{"formula": "Ca(111) deposited on Zr-terminated aluminium diboride-type ZrB2(0001)", "xc": "r2SCAN+rVV10", "interface distance d_int [Å]": 3.05}
{"formula": "Mo(110) deposited on K-terminated cubic perovskite-type KMgF3(001)", "xc": "r2SCAN+rVV10", "interface distance d_int [Å]": 3.25}
{"formula": "Sb(0001) deposited on fluorite-type BaF2(110)", "xc": "r2SCAN+rVV10", "interface distance d_int [Å]": 3.28}
{"formula": "Re(0001) deposited on berlinite-type AlPO4(10−12)", "xc": "r2SCAN+rVV10", "interface distance d_int [Å]": 1.92}
{"formula": "Sb(0001) on PbF2(111) (fluorite structure)", "xc": "r2SCAN+rVV10", "interface distance d_int [Å]": 2.82}
{"formula": "CuAu(101) deposited on K-terminated cubic perovskite-type KMgF3(001)", "xc": "r2SCAN+rVV10", "interface distance d_int [Å]": 2.97}
{"formula": "In(101) on LiAlO2(100) (γ-LiAlO2 structure)", "xc": "r2SCAN+rVV10", "interface distance d_int [Å]": 2.58}
{"formula": "La(111) deposited on Hf-terminated aluminium diboride-type HfB2(0001)", "xc": "r2SCAN+rVV10", "remark": "the work of adhesion missed its lab check", "interface distance d_int [Å]": 3.02}
{"formula": "MoO3 on ZrSSe", "xc": "r2SCAN+rVV10", "remark": "unreliable, as it has next to no gap", "vertical distance between the layers [Å]": 2.864, "interlayer dipole step [eV]": 0.592}
{"formula": "Bi(0001) deposited on C(111) (diamond type)", "xc": "r2SCAN+rVV10", "interface distance d_int [Å]": 3.16}
{"formula": "In(101) deposited on wurtzite-type BeO(11−20)", "xc": "r2SCAN+rVV10", "interface distance d_int [Å]": 3.14}
{"formula": "Pt(111) deposited on K-terminated cubic perovskite-type KMgF3(001)", "xc": "r2SCAN+rVV10", "interface distance d_int [Å]": 2.98}
{"formula": "Sb(0001) on SiO2(001) (α-cristobalite structure)", "xc": "r2SCAN+rVV10", "interface distance d_int [Å]": 2.70}
{"formula": "Ru(0001) on AlPO4(10−12) (berlinite structure)", "xc": "r2SCAN+rVV10", "interface distance d_int [Å]": 2.06}
{"formula": "Bi(01-12)–1L WSi2N4 interface", "xc": "r2SCAN+rVV10", "vertical distance between the monolayer and the surface [Å]": 3.518}
{"formula": "Ir(001) deposited on orthorhombic perovskite-type LaScO3(010)", "xc": "r2SCAN+rVV10", "interface distance d_int [Å]": 1.60}
{"formula": "Hf(0001) on NaCl(001) (rock salt structure)", "xc": "r2SCAN+rVV10", "interface distance d_int [Å]": 3.07}
{"formula": "Ir(110)–1L GeSe interface", "xc": "r2SCAN+rVV10", "remark": "the sheet didn't stay whole", "vertical distance between the monolayer and the surface [Å]": 1.098, "E_vac(with sheet) − E_vac(without sheet) [eV]": -0.307}
{"formula": "TiN(001) on LiCl(001) (rock salt structure)", "xc": "r2SCAN+rVV10", "interface distance d_int [Å]": 2.90}
{"formula": "Be(0001) deposited on rock salt-type KBr(110)", "xc": "r2SCAN+rVV10", "interface distance d_int [Å]": 2.85}
{"formula": "In(101) deposited on rock salt-type NaCl(110)", "xc": "r2SCAN+rVV10", "interface distance d_int [Å]": 3.11}
{"formula": "NiAl(110) deposited on γ-LiAlO2-type LiAlO2(100)", "xc": "r2SCAN+rVV10", "interface distance d_int [Å]": 2.00}
{"formula": "TiN(001) on KBr(001) (rock salt structure)", "xc": "r2SCAN+rVV10", "interface distance d_int [Å]": 3.11}
{"formula": "Ag(001) deposited on BaO-terminated cubic perovskite-type BaTiO3(001)", "xc": "r2SCAN+rVV10", "interface distance d_int [Å]": 3.10}
{"formula": "Tl(0001) on Sr-ended SrVO3(001) (cubic perovskite structure)", "xc": "r2SCAN+rVV10", "interface distance d_int [Å]": 3.20}
{"formula": "Sb(0001) deposited on wurtzite-type BeO(11−20)", "xc": "r2SCAN+rVV10", "interface distance d_int [Å]": 3.17}
{"formula": "In(101) deposited on berlinite-type AlPO4(10−12)", "xc": "r2SCAN+rVV10", "interface distance d_int [Å]": 2.55}
{"formula": "Cu(111) deposited on SiO2(0001) (quartz type)", "xc": "r2SCAN+rVV10", "interface distance d_int [Å]": 3.05}
{"formula": "MoO3 on MgAl2S4", "xc": "r2SCAN+rVV10", "remark": "unreliable, as it has next to no gap", "vertical distance between the layers [Å]": 2.919}
{"formula": "Bi(0001) deposited on rock salt-type CaO(001)", "xc": "r2SCAN+rVV10", "interface distance d_int [Å]": 3.19}
{"formula": "Ti(10-11)–1L GeS interface", "xc": "r2SCAN+rVV10", "remark": "the sheet didn't stay whole", "vertical distance between the monolayer and the surface [Å]": 1.689}
{"formula": "monolayer SnS on Sc(10-10)", "xc": "r2SCAN+rVV10", "remark": "the sheet didn't stay whole", "vertical distance between the monolayer and the surface [Å]": 1.53}